Calculated properties

## Mn2Ni2O8Sr [R-3]
PBE+U results
a-axis lattice constant: 5.006 angstrom
unit-cell parameter c: 21.59 angstrom

## O8Si2SnZr [Immm], -4.5% (001) biaxial strain
GGA-PBEsol results
a-axis lattice constant: 5.622 angstrom
length of lattice vector b: 6.074 angstrom
unit-cell parameter c: 6.557 angstrom
density: 5.845 g/cm^3
mean distance to the closest neighbouring atom: 1.773 angstrom
smallest first-neighbour distance of zirconium: 1.966 angstrom

## AgB2LiSi2 [P-3m1]
GGA-PBE results
a-axis lattice constant: 3.436 angstrom
unit-cell parameter c: 8.008 angstrom
density: 3.905 g/cm^3
mean distance to the closest neighbouring atom: 2.253 angstrom

## Al4PtZn [I422], +1.6% uniaxial strain parallel to [001]
DFT-LDA results
a-axis lattice constant: 6.097 angstrom
unit-cell parameter c: 5.046 angstrom
density: 6.521 g/cm^3
mean distance to the closest neighbouring atom: 2.596 angstrom
smallest first-neighbour distance of zinc: 2.523 angstrom
longest Zn bond length in the first coordination shell: 2.632 angstrom

## AlFe4Zr [Pmma], ferromagnetic
GGA-PBEsol results
a-axis lattice constant: 4.821 angstrom
length of lattice vector b: 4.733 angstrom
unit-cell parameter c: 6.759 angstrom
density: 7.355 g/cm^3
mean distance to the closest neighbouring atom: 2.463 angstrom

## 1T-stannic selenide [P-3m1], at 2 GPa
PBE+D3(BJ) results
a-axis lattice constant: 3.807 angstrom
unit-cell parameter c: 5.774 angstrom
density: 6.338 g/cm^3
mean distance to the closest neighbouring atom: 2.712 angstrom
smallest first-neighbour distance of selenium: 2.712 angstrom
longest Se bond length in the first coordination shell: 2.712 angstrom
lab value: SnSe2 (P-3m1) at ambient pressure: a = 3.81, c = 6.14 Å (single crystal); SnSe2 (trigonal, P-3m1) at ambient pressure: density = 6.01 g/cm³

## Ge2NiPt [Pmc21], -2% uniaxial strain parallel to [001]
GGA-PBE results
a-axis lattice constant: 3.639 angstrom
length of lattice vector b: 6.121 angstrom
unit-cell parameter c: 5.472 angstrom
density: 10.87 g/cm^3
mean distance to the closest neighbouring atom: 2.421 angstrom
smallest first-neighbour distance of platinum: 2.465 angstrom

## Cu3ScSe3 [R-3], at 10 GPa
r²SCAN results
a-axis lattice constant: 6.566 angstrom
unit-cell parameter c: 18.65 angstrom
density: 6.758 g/cm^3
mean distance to the closest neighbouring atom: 2.403 angstrom
smallest first-neighbour distance of selenium: 2.361 angstrom
longest Se bond length in the first coordination shell: 2.663 angstrom
lab value: Cu3ScSe3 (trigonal, Cu2Gd2/3Se2 type) at ambient pressure: density = 6.34 g/cm³ (X-ray)

## ordered Hf0.5Zr0.5O2 [Pmmn], -0.8% uniaxial strain parallel to [100]
GGA-PBEsol results
a-axis lattice constant: 3.540 angstrom
length of lattice vector b: 3.586 angstrom
unit-cell parameter c: 10.32 angstrom
density: 8.461 g/cm^3
mean distance to the closest neighbouring atom: 2.064 angstrom
smallest first-neighbour distance of zirconium: 2.065 angstrom

## HfCoNiSi2 [I-4m2]
GGA-PBEsol results
a-axis lattice constant: 3.688 angstrom
unit-cell parameter c: 9.630 angstrom
density: 8.934 g/cm^3
mean distance to the closest neighbouring atom: 2.356 angstrom
smallest first-neighbour distance of hafnium: 2.849 angstrom
longest Hf bond length in the first coordination shell: 3.032 angstrom

## ordered In0.5Ga0.5S, two-dimensional structure
GGA-PBEsol results
a-axis lattice constant: 3.701 angstrom
mean distance to the closest neighbouring atom: 2.430 angstrom
thickness d from the bottommost to the topmost atom: 4.913 angstrom
smallest first-neighbour distance of sulfur: 2.373 angstrom
longest S bond length in the first coordination shell: 2.486 angstrom

## ordered MoS1.5Se0.5 [P3m1], +1.5% uniaxial strain parallel to [1-100]
PBE+D3(BJ) results
a-axis lattice constant: 3.213 angstrom
unit-cell parameter c: 12.22 angstrom
density: 5.630 g/cm^3
mean distance to the closest neighbouring atom: 2.422 angstrom
smallest first-neighbour distance of sulfur: 2.398 angstrom
longest S bond length in the first coordination shell: 2.420 angstrom